When the reaction O-SiMe3* + H2O → O-H* + SiMe3(OH) (inhibitor's displacement; following O-H* + SiMe3(NMe2) → O-SiMe3* + HNMe2; the grafted Si is bonded to one O of the surface) on α-cristobalite SiO2(101) with 4.9 single silanols per nm² (1.63 nm² cell) is calculated with transition-state theory on ωB97M-V//r2SCAN+rVV10 with a CCSD(T) cluster correction (remark: not checked against measurements), the log10 of the reaction rate per free site in s⁻¹ from the gas at 1 Torr and 100 °C is -15.2, the log10 of the reaction rate per free site in s⁻¹ from the gas at 1 Torr and 200 °C is -11.8, the log10 of the reaction rate per free site in s⁻¹ from the gas at 1 Torr and 300 °C is -9.5, the log10 of the reaction rate per free site in s⁻¹ from the gas at 1 Torr and 400 °C is -7.9, the log10 of the rate constant in s⁻¹ from the adsorbed state at 100 °C is -11.8 and the log10 of the rate constant in s⁻¹ from the adsorbed state at 200 °C is -6.8.
When the gas-phase reaction ZnHCl → ZnH + Cl is calculated with PBE0-D3(BJ), the length of the Zn-Cl bond to the dissociating ligand before dissociation is 2.084 angstrom, the total Wiberg-Mayer bond index to the leaving ligand is 0.40, the relaxed force constant of the bond that breaks is 253 N/m, the q_Bader(leaving ligand) in the reactant is -0.60 e and the ΔE_elec for dissociation into unrelaxed fragments is 461 kJ mol⁻¹.
We ran transition-state theory on r2SCAN+rVV10 (no better than guessing on published processes) on the initial uptake of tricarbonyl(trimethylenemethane)ruthenium with no inhibitor on bare Ir(111) as against amorphous SiO2 with 4.1 × 10¹⁴ OH/cm² (precursor at 10 Pa) (remark: this method missed its lab check on sticking probabilities; first steps on ideal surfaces, not a film's selectivity; one patch of a glass that a learned potential made; the limits are for a further step that takes 1 s or no time; the reference surface relaxed to a lower form; the slab has a lower form; this approach missed its lab check on selectivity; uptake on Ir(111) may be too high) and found that its lower bound on log10 of the ratio of uptake rates, Ir(111) to SiO2, at 250 °C is 7.3, its lower bound on log10 of the ratio of uptake rates, Ir(111) to SiO2, at 350 °C is 7.0, its upper end of the range of log10(rate on Ir(111) / rate on SiO2) for uptake at 250 °C is 8.8 and its upper end of the range of log10(rate on Ir(111) / rate on SiO2) for uptake at 350 °C is 10.3.
When one CH4 molecule in a-C:H with a hydrogen content of 36 at.% (simulation cell C96H54) (at one cell's lowest site, centred 2.63 Å from the nearest atom of the undisturbed glass, closest contact H to H 2.10 Å, at rest) is calculated with r2SCAN+rVV10 (remark: the glass is a bond-switching model), the sum of the net Bader charges of the molecule's atoms is -0.01 e, the maximum bond length in the molecule is 1.094 angstrom, the maximum atomic displacement of the glass is 0.07 angstrom and the glass deformation energy E_def is 0.01 eV.
We ran r2SCAN with half a core hole on an O atom (neighbours Zn at 1.99 Å (which has 4 O), Zn at 2.04 Å (5 O), Zn at 2.05 Å (5 O), In at 2.14 Å (5 O); 3.56 Å from the defect) at an O vacancy (charge 0; the missing O was bonded to 2 In and 2 Zn; nearest metals In at 1.7 Å, Zn at 2.3 Å, In at 2.5 Å, Zn at 2.6 Å and Zn at 3.1 Å) in a-In-Zn-O (cation ratio In:Zn = 1:3) (remark: such values missed their lab check; a learned potential made the glass; it may ionize in a larger cell; includes a lasting rearrangement of the glass) and found that its O K-edge NEXAFS onset shift referenced to the same atom without the defect is -0.46 eV and its O K-edge absorption centroid shift relative to the same atom without the defect is 0.13 eV.
We ran optB86b-vdW on r2SCAN geometries on W migration by the interstitial mechanism in ZrN (space group Fm-3m) (remark: not checked against measurements) and found that its migration barrier in all three dimensions is 1.54 eV and its dissolution energy of W at the rate-limiting saddle point (reference: bulk tungsten) is 12.14 eV.
When pseudomorphic Pt/Al(110) is calculated with GGA-PBEsol (remark: the same calculation in r2SCAN+rVV10 missed its lab check on wetting; the first layer mixes with or tears the substrate; a form with a torn or sheared substrate is lower), the energy to add 2 monolayers together from the unstrained bulk metal, per cell with one atom in each is -1.08 eV.
When gaseous Al(OMe) (name: methoxoaluminium) is calculated with ωB97M-V without VV10//ωB97X-D3(BJ) (remark: not checked against measurements), the isotropic static electronic polarizability is 8.58 Å³.
When the surface reaction CH3OH_ads → CH3O_ads + H_ads on Al3Sc(111), Al/Sc termination is calculated with harmonic transition-state theory on rev-vdW-DF2 (remark: this method missed its lab check on barriers), the 200 °C forward rate constant, log10(k/s⁻¹) is 8.6, the 300 °C forward rate constant, log10(k/s⁻¹) is 9.4, the 400 °C forward rate constant, log10(k/s⁻¹) is 9.9, the lg(k_rev/s⁻¹) at 300 °C, site-normalised, unit coverages is -1.9 and the log10 of the reaction probability per gas-surface collision at 300 °C is 0.0.
We ran detailed balance with unit sticking on RPBE//rev-vdW-DF2 on H2O(ads) on NiAl(110) with Al/Ni termination (remark: the same calculation in rev-vdW-DF2 missed its lab check on binding energies) and found that its log10 of the desorption rate constant in s⁻¹ at 200 °C is 13.7, its log10 of the desorption rate constant in s⁻¹ at 300 °C is 13.9 and its log10 of the desorption rate constant in s⁻¹ at 400 °C is 14.0.
We ran rev-vdW-DF2//r2SCAN+rVV10 on acetic acid adsorbed on bare bixbyite In2O3(111) (coverage 0.56 per nm², reacted: split into C2H3O2 (on In) and H (on O), 1 O-H bond opened) (remark: other products may be lower) and found that its E_ads for reactive adsorption from the gas phase (negative if exothermic) is -2.27 eV.
When the etch step *OH + *OH → *O + H2O(g) (H2O forming from OH and a neighbouring OH; once the site has reacted with 2 HF) on bare (100) surface of MgO (1.41 nm² cell) is calculated with RPBE//r2SCAN+rVV10 (remark: not checked against measurements; a higher saddle may lie on the way; the initial surface may have a lower form; the saddle covers only a later part of the step), the activation barrier is 0.35 eV.
We ran ωB97M-V//PBE0-D3(BJ) on the gas-phase reaction Mg(SiMe3)Cl → MgCl + SiMe3 (remark: not checked against measurements) and found that its bond dissociation energy at 298 K (as an enthalpy) is 245.6 kJ mol⁻¹, its free energy change ΔG for the reaction at 298 K, 1 bar is 199 kJ mol⁻¹, its free energy change ΔG for the reaction at 500 K, 1 bar is 166 kJ mol⁻¹ and its free energy change ΔG for the reaction at 700 K, 1 bar is 134 kJ mol⁻¹.
When the reaction Si-CH3 + NH3 → Si-NH2 + CH4 of one molecule with one Si-CH3 bond in a-SiCN:H with 39 at.% H (modeled as Si36N22C28H54) (at one 1.86 Å bond picked for a low transition state, with the attacked Si bonded to 2 N and 2 C, and the leaving C to 3 H and 1 Si at angles of 110°, 111° and 112° to the bond) is calculated with r2SCAN on r2SCAN+rVV10 geometries (remark: the same calculation in r2SCAN+rVV10 missed its lab check on reaction energies; the glass is a bond-switching model), the E_products − E_reactants (free molecule and empty glass as reactants, byproduct removed to the gas phase) is -0.73 eV.
When a Zn atom (bonded to 4 O; 3.20 Å from the defect) at an O vacancy holding one H (charge +1; as H on metal; the missing O was bonded to 3 In; nearest metals In at 2.1 Å, In at 2.3 Å, In at 2.4 Å, In at 2.9 Å and Zn at 3.2 Å) in amorphous mixed oxide of indium, gallium and zinc in the atomic proportions 10:1:1 is calculated with LAK on r2SCAN geometries (remark: such values missed their lab check; a learned potential made the glass), the ⁶⁷Zn C_Q is 28.5 MHz.
When CoSi2 (space group Fm-3m) (fluorite-type structure, under a constant hydrostatic tension of 2 GPa, in tension along [100], other stresses relaxed, stress and strain counted from the hydrostatic state) is calculated with r²SCAN (remark: run without spin, though a magnetic state lies lower at the highest stress), the spacing of the Si-Si neighbours stretched most by the load at 12.5% strain in tension is 2.999 angstrom.